| Compound | System | Method | Remark | Result |
|---|---|---|---|---|
| gaseous CoCp(chd) | name: (1,3-cyclohexadiene)(cyclopentadienyl)cobalt | binary-encounter-Bethe (BEB) theory on Hartree-Fock orbitals with an ωB97M-V threshold | not checked against measurements; its ionization threshold is unsure | maximum total electron-impact ionization cross section 27.2 Å²; energy of the electron-impact ionisation cross-section maximum 82 eV |
| gaseous IrH(CO)3 | name: tricarbonylhydridoiridium | binary-encounter-Bethe (BEB) theory on G0W0 levels//ωB97X-D3(BJ) | not checked against measurements | maximum total electron-impact ionization cross section 16.0 Å²; energy of the electron-impact ionisation cross-section maximum 83 eV |
| gaseous Si(CF3)F | name: fluoro(trifluoromethyl)silicon | binary-encounter-Bethe (BEB) theory on Hartree-Fock orbitals with an ωB97M-V threshold | this method missed its lab check | maximum total electron-impact ionization cross section 7.76 Å² |
| gaseous InMe2(OH) | name: hydroxodimethylindium | binary-encounter-Bethe (BEB) theory on G0W0 levels//ωB97X-D3(BJ) | this method missed its lab check | maximum total electron-impact ionization cross section 13.1 Å² |
| gaseous GaF3(C2H4) | name: (ethylene)trifluorogallium | binary-encounter-Bethe (BEB) theory on G0W0 levels//ωB97X-D3(BJ) | this method missed its lab check | maximum total electron-impact ionization cross section 11.0 Å² |
| gaseous AlMe2Br | name: bromodimethylaluminium | binary-encounter-Bethe (BEB) theory on G0W0 levels//ωB97X-D3(BJ) | this method missed its lab check | maximum total electron-impact ionization cross section 13.9 Å² |
| gaseous SiF2(NHtBu) | name: (tert-butylamido)difluorosilicon | binary-encounter-Bethe (BEB) theory on Hartree-Fock orbitals with an ωB97M-V threshold | this method missed its lab check | maximum total electron-impact ionization cross section 16.2 Å² |
| gaseous RuH(PF3)3 | name: hydridotris(trifluorophosphine)ruthenium | binary-encounter-Bethe (BEB) theory on G0W0 levels//ωB97X-D3(BJ) | not checked against measurements | maximum total electron-impact ionization cross section 23.9 Å²; energy of the electron-impact ionisation cross-section maximum 101 eV |
| gaseous SiH3(Me-amd) | name: (N,N'-dimethylacetamidinato)silane | binary-encounter-Bethe (BEB) theory on Hartree-Fock orbitals with an ωB97M-V threshold | this method missed its lab check | maximum total electron-impact ionization cross section 18.0 Å² |
| gaseous HI | name: hydrogen iodide | binary-encounter-Bethe (BEB) theory on Hartree-Fock orbitals with an ωB97M-V threshold | this method missed its lab check | maximum total electron-impact ionization cross section 5.96 Å² |
| gaseous Zn(acac)2 | name: bis(acetylacetonato)zinc | binary-encounter-Bethe (BEB) theory on G0W0 levels//ωB97X-D3(BJ) | this method missed its lab check | maximum total electron-impact ionization cross section 33.0 Å² |
| gaseous MoCl4(thf)2 | name: tetrachlorobis(tetrahydrofuran)molybdenum | binary-encounter-Bethe (BEB) theory on Hartree-Fock orbitals with an ωB97M-V threshold | not checked against measurements; its ionization threshold is unsure | maximum total electron-impact ionization cross section 38.9 Å²; energy of the electron-impact ionisation cross-section maximum 76 eV |
| gaseous SiMe(NH2)3 | name: triamino(methyl)silane | binary-encounter-Bethe (BEB) theory on Hartree-Fock orbitals with an ωB97M-V threshold | this method missed its lab check | maximum total electron-impact ionization cross section 13.5 Å² |
| gaseous SnCl2(NMe2) | name: dichloro(dimethylamido)tin | binary-encounter-Bethe (BEB) theory on G0W0 levels//ωB97X-D3(BJ) | this method missed its lab check | maximum total electron-impact ionization cross section 19.9 Å² |
| gaseous Ga(MeCp)Me2 | name: dimethyl(methylcyclopentadienyl)gallium | binary-encounter-Bethe (BEB) theory on G0W0 levels//ωB97X-D3(BJ) | this method missed its lab check | maximum total electron-impact ionization cross section 25.3 Å² |
| gaseous P(OH)2 | name: dihydroxophosphorus | binary-encounter-Bethe (BEB) theory on Hartree-Fock orbitals with an ωB97M-V threshold | this method missed its lab check | maximum total electron-impact ionization cross section 6.69 Å² |
| gaseous HfCp2Cl | name: chlorobis(cyclopentadienyl)hafnium | binary-encounter-Bethe (BEB) theory on G0W0 levels//ωB97X-D3(BJ) | not checked against measurements | maximum total electron-impact ionization cross section 33.1 Å²; energy of the electron-impact ionisation cross-section maximum 68 eV |
| gaseous Te(OH)(OMe) | name: hydroxo(methoxo)tellurium | binary-encounter-Bethe (BEB) theory on Hartree-Fock orbitals with an ωB97M-V threshold | this method missed its lab check | maximum total electron-impact ionization cross section 10.5 Å² |
| gaseous ZrCl3(hfac) | name: trichloro(hexafluoroacetylacetonato)zirconium | binary-encounter-Bethe (BEB) theory on Hartree-Fock orbitals with an ωB97M-V threshold | not checked against measurements | maximum total electron-impact ionization cross section 25.9 Å²; energy of the electron-impact ionisation cross-section maximum 96 eV |
| gaseous LaCl2(NCO) | name: dichloro(isocyanato)lanthanum | binary-encounter-Bethe (BEB) theory on G0W0 levels//ωB97X-D3(BJ) | not checked against measurements | maximum total electron-impact ionization cross section 16.9 Å²; energy of the electron-impact ionisation cross-section maximum 74 eV |
| gaseous SiH3(hmds) | name: (bis(trimethylsilyl)amino)silane | binary-encounter-Bethe (BEB) theory on G0W0 levels//ωB97X-D3(BJ) | this method missed its lab check | maximum total electron-impact ionization cross section 32.6 Å² |
| gaseous TiF4(thf) | name: tetrafluoro(tetrahydrofuran)titanium | binary-encounter-Bethe (BEB) theory on G0W0 levels//ωB97X-D3(BJ) | not checked against measurements | maximum total electron-impact ionization cross section 19.5 Å²; energy of the electron-impact ionisation cross-section maximum 96 eV |
| gaseous Zr(NHMe)(NMe2)3 | name: tris(dimethylamido)(methylamido)zirconium | binary-encounter-Bethe (BEB) theory on G0W0 levels//ωB97X-D3(BJ) | not checked against measurements | maximum total electron-impact ionization cross section 38.3 Å²; energy of the electron-impact ionisation cross-section maximum 72 eV |
| gaseous Se(CF3)2 | name: bis(trifluoromethyl)selenium | binary-encounter-Bethe (BEB) theory on G0W0 levels//ωB97X-D3(BJ) | this method missed its lab check | maximum total electron-impact ionization cross section 13.2 Å² |